Calculated properties

## Ba2CdSe2F2 (space group P-4m2), S_F center (site 1 of 2), substitution level 1/8
mBEEF results
remark: doubtful: it includes the strain energy of another functional's geometry
substitution energy: 6.18 eV

## Ga2SSe2 (space group I41md)
HSE06 results
computed widest gap near the Fermi level: 2.763 eV
computed gap between filled and empty levels: 2.763 eV

## HfTa2NbC4 (space group R3m), (11-20) face, thickness t = 6.3 Å
PBEsol results
computed band gap: 0.00 eV

## Co4Pd2Ni (space group R3m), (11-20) face, thickness t = 5.1 Å
r2SCAN results
work function: 4.48 eV

## SrSn5Te6 (space group C2/m), Ga_Sn center (site 3 of 3), substitution level 1/15
r²SCAN+rVV10 results
computed widest gap near the Fermi level: 0.480 eV
computed gap between filled and empty levels: 0.000 eV

## YScO3 (space group Pnma), Co substituting for Sc, 1 in 8
PBEsol results
computed gap between filled and empty levels: 1.190 eV

## Sc2C (space group R-3m), neutral C vacancy, 36-atom cell, Sc-rich
PBEsol results
defect formation energy: 0.02 eV

## HfZrN2 (space group P-6m2)
PET-OMat-S (machine-learned potential) results
bulk modulus: 237 GPa

## Co2Pt3Cu (space group P4/mmm)
SevenNet-l3i5 (machine-learned potential) results
energy of formation: -0.12 eV/atom

## Pb4SnSSe4 (space group R3m), (11-20) face, thickness t = 8.5 Å
r2SCAN results
ionization energy: 4.59 eV

## CuInTe2 (space group R3m), neutral Cu_i center, 28-atom supercell
r2SCAN results
largest shift of a host atom: 0.171 Å

## CaAu10Cu2 (space group P-1)
r²SCAN+D4 results
density of states within about 0.4 eV of the Fermi level: 0.263 states/eV per atom